| Compound | Space group | System | Method | Remark | Typical distance from F to the nearest F [Å] | Typical distance from F to the nearest Ir [Å] | Typical distance from Ir to the nearest Ir [Å] |
|---|---|---|---|---|---|---|---|
| Ir | Fm-3m | randomly placed F atoms on Ir sites, 12.0 per 100 lattice sites | GGA-PBEsol | the lattice partly rebuilt itself on relaxing | 2.29 | 2.10 | 2.62 |